Calculations on Hf0.5Zr0.5O2 with the monoclinic P21/c structure, Y acceptors on 6.25% of the cation sublattice, O-site vacancies (1.56%) providing charge compensation (clamped to the polar phase's (111) plane at +3% biaxial strain, in its own lowest orientation, one quasi-random Hf15Zr15Y2O63 cell) with r2SCAN+rVV10 yield an average Z*_Born(Y) of 3.92 e, an average Z*_Born(Hf) of 5.15 e, an average Z*_Born(Zr) of 5.23 e and an average Z*_Born(O) of -2.60 e.
With r2SCAN+rVV10, we obtain for Y–Ge co-doped polar o-phase ZrO2 (Pca2_1) with Y on 12.5% and Ge on 6.25% of cation sites, compensated by vacancies on 3.12% of O sites (stress-free, one quasi-random Zr26Y4Ge2O62 cell) (remark: the polar phase is strongly distorted) an average Z*_Born(Y) of 4.01 e, an average Z*_Born(Zr) of 5.30 e, an average Z*_Born(Ge) of 3.92 e and an average Z*_Born(O) of -2.61 e.